DFT results

Calculations on MgHfN2 (I41/amd) with a calculation of effective masses (r2SCAN on HSE06's structure, without spin-orbit coupling) yield a smallest principal effective mass of holes of 0.59 m_0, a hole effective mass in the heaviest direction of 0.74 m_0, a separation ΔE between the top valence band and the next lower band at the hole band edge of 0.00 eV, a minimum energy separation to the next conduction band for states near the CBM of 2.06 eV and a minimum splitting between the top two valence bands near the VBM of 0.00 eV.
With a calculation of effective masses (r2SCAN on HSE06's structure, without spin-orbit coupling), we obtain for InGaO3 (R3m) a smallest principal effective mass of holes of 1.65 m_0, a hole effective mass in the heaviest direction of 2.71 m_0, a separation ΔE between the top valence band and the next lower band at the hole band edge of 0.50 eV, a minimum energy separation to the next conduction band for states near the CBM of 4.02 eV and a minimum splitting between the top two valence bands near the VBM of 0.20 eV.
Calculations on SrGeTeO6 (P312) with a calculation of effective masses (r2SCAN on HSE06's structure, without spin-orbit coupling) yield a smallest principal effective mass of holes of 6.20 m_0, a hole effective mass in the heaviest direction of 9.63 m_0, a separation ΔE between the top valence band and the next lower band at the hole band edge of 0.29 eV, a r2SCAN minimum direct CB1–CB2 splitting near the CBM of 2.82 eV and a minimum splitting between the top two valence bands near the VBM of 0.04 eV.
Calculations on CdIn2Se4 (I-42m) with a calculation of effective masses (r2SCAN on HSE06's structure, without spin-orbit coupling) yield a smallest principal effective mass of holes of 0.64 m_0, a hole effective mass in the heaviest direction of 0.97 m_0, a separation ΔE between the top valence band and the next lower band at the hole band edge of 0.00 eV, a minimum energy separation to the next conduction band for states near the CBM of 1.81 eV, a minimum splitting between the top two valence bands near the VBM of 0.00 eV and an average effective mass of the heavier carrier (r2SCAN) of 0.72 m_0.